[HSE06] hafnon (hafnium silicate), N_O-N_O, charge -1, spin 1/2, about C1 symmetry, nucleus: N with 1 Si at 1.70 Å and 2 Hf at 2.14 to 2.24 Å, part of the defect and with the most spin (remark: this charge is never the stable one): local p-channel spin population (PAW-sphere projection) = 0.482 electrons
[r2SCAN on HSE06 geometries] ferroelectric orthorhombic hafnium oxide, La_Hf-Zr_Hf, charge 0, spin 1/2, about C1 symmetry, nucleus: Hf with 7 O at 2.01 to 2.32 Å, 2.09 Å from the atom with the most spin (remark: a lower, rearranged state exists; the electron may be partly the host's own; the isotropic part lacks core polarization): isotropic component of the ¹⁷⁷Hf hyperfine tensor = -20.2 MHz, axial part (A∥ − A_iso)/2 of the ¹⁷⁷Hf hyperfine tensor = -0.91 MHz
[r2SCAN] a-In–Ga–Zn–O with cation ratio In:Ga:Zn = 2:1:2, O atom (bonded to 3 In and 1 Zn; 3.72 Å from the defect) at an O vacancy holding one H (charge -1; as H on metal; the missing O was bonded to 2 In and 2 Zn; nearest metals In at 2.0 Å, Zn at 2.0 Å, In at 2.1 Å, Zn at 2.3 Å and Ga at 3.4 Å) (remark: not checked against measurements; a learned potential made the glass; it may ionize in a larger cell; metals trap two of the electrons, and in HSE06 such forms are almost never as stable as charge +1; without the cell's charged background, about 0.2 eV higher per unit of positive charge; with the core hole its sign may differ): O 1s binding energy shift without final-state effects, relative to the O average in the defect-free film = -0.23 eV, initial-state ΔBE(O 1s) vs. the same atom without the defect = -0.43 eV
[LAK ΔSCF on r2SCAN geometries] amorphous In-Ga-Zn oxide (In:Ga:Zn = 1:3:2), Zn atom (neighbours O at 2.02, 2.03, 2.03 and 2.17 Å; H at 1.83 Å; nearest metal Zn at 2.96 Å; 1.83 Å from the defect) at interstitial H (charge -1; as H on metal; nearest metals Zn at 1.8 Å, In at 2.0 Å, Zn at 2.6 Å, Ga at 2.8 Å and Ga at 2.9 Å) (remark: not checked against measurements; a learned potential made the glass; usually not the lowest form at this charge; without the cell's charged background, about 0.2 eV higher per unit of positive charge): Zn 2p core-level shift (CLS) from the mean Zn binding energy in the pristine film = -0.04 eV
[HSE06] cubic yttrium oxide (Ia-3, No. 206), Ni_Y defect, charge -2, spin 1/2, on the Y site with 6 O at a mean 2.28 Å, about C1 symmetry, nucleus: Y with 6 O at 2.21 to 2.35 Å, 3.21 Å from the atom with the most spin (remark: hardly checked against measurements for such a metal; the isotropic part lacks core polarization): ⁸⁹Y isotropic hyperfine coupling constant = 2.68 MHz, Y-89 axial HFCC b (A∥ = a_iso + 2b) = 0.33 MHz
[DD-PBE0 on HSE06 geometries] zinc-blende GaAs (F-43m), Hf on Ga's site, charge 0, spin 1/2, about D2 symmetry, nucleus: Hf with 4 As at 2.58 to 2.59 Å, part of the defect and with the most spin (remark: hardly checked against measurements for such a metal; the orbital term is left out, and may be large; the isotropic part lacks core polarization): isotropic component of the ¹⁷⁷Hf hyperfine tensor = 8.69 MHz, axial part (A∥ − A_iso)/2 of the ¹⁷⁷Hf hyperfine tensor = 9.25 MHz
[RPBE//rev-vdW-DF2] MoHF5* → MoF5* + H* on Mo(110) (remark: the saddle is mainly another motion than the bond's breaking): transition-state energy relative to the adsorbed reactant = 0.47 eV
[r2SCAN] AlAs (aluminum arsenide) (F-43m, No. 216), in uniaxial strain normal to (111), lateral lattice held: volume strain εV in tension at ε = 16.5% = 16.5 %, volume strain εV in tension at ε = 18% = 18.0 %, volume strain εV in tension at ε = 21% = 21.0 %